DFT-r2SCAN gives ordered Sn0.25Si0.75 (Cm) a cell length a of 7.007 Å, a unit-cell parameter b of 4.046 Å, a cell parameter along the c axis of 7.038 Å, a crystal density of 3.581 g/cm3, a mean NN distance of 2.416 Å and an avg. distance from Si to its 4 NNs of 2.462 Å. DFT-r2SCAN predicts that CuInPd (C2/m) has an enthalpy of formation of -0.29 eV per atom.